DFT results

Task: estimate the PBEsol result for the (010) surface of La2IrPd in P21/m (4.4 Å film).
Answer: mean distance to the nearest neighbour 2.718 Å, distance between the film's outermost nuclei 3.354 Å and shortest distance between two atoms 2.711 Å

Q: What does PBEsol give for a (100)-oriented Pd<sub>4</sub>Ni<sub>5</sub> surface in I4/mmm, #139 (slab thickness = 7.8 Å)?
A: The mean distance to the nearest neighbour is 2.443 Å, the distance between the film's outermost nuclei is 6.625 Å and the shortest distance between two atoms is 2.337 Å.